Simulation summary

methylated amorphous SiO2 with 2.8 Si-CH3/nm² and 1.4 OH/nm² (model of SiOCH), reaction O-H* + SiH3Me → O-SiH2Me* + H2 (SiH3Me = methylsilane), 1.45 nm² surface unit cell, gas-phase pressure of 10 Pa by transition-state theory on optB88-vdW//r2SCAN+rVV10 (remark: not checked against measurements; one patch of a glass that a learned potential made; the slab may have a lower form) => 250 °C desorption rate constant of the gaseous product, as log10(k/s⁻¹) 12.4
a-Si3N4 slab terminated by NH2 (4.3 nm⁻²) and NH (4.3 nm⁻²), reaction N-H* + WF6 → N-WF5* + HF at a full inhibitor layer of acetic acid (bound by AcOH + NH2* → C2H3O2* + NH3; 4.3 per nm²), 1.16 nm² surface unit cell, gas-phase pressure of 10 Pa by transition-state theory on r2SCAN+rVV10 (remark: not checked against measurements; its edge-sharing tetrahedra may be unusually reactive; one patch of a glass that a learned potential made; the slab has a lower form; with estimated vibrations) => 400 °C desorption rate constant of the gaseous product, as log10(k/s⁻¹) 11.7, log10 γ (γ = reaction probability per collision) at 400 °C -8.9